First-principles data

We ran r2SCAN+rVV10 on a sheet of ScInTe3 (space group Cmc21) (2 layers) and found that its electron affinity is 4.62 eV. We ran HSE06 on the (100) face of ordered In₀.₈Al₀.₂P₀.₆Sb₀.₄ (space group I4̄m2) (t_film = 8.6 Å) and found that its electron affinity is 3.71 eV.